formula, space group, theory, remark, "E_ads(dissociated H2, adjacent fragments, MLIP//MLIP) [eV]"
Mn10RhPd33I2(001) surface, Amm2, "PET-MAD, on structures that it relaxed and DFT didn't", "on the second side of (001), next to Mn and Pd", 1.02
Ba5W4O15(01-11) surface, P-3m1, "PET-MAD, on structures that it relaxed and DFT didn't", "on (01−11), next to Ba and W", -0.98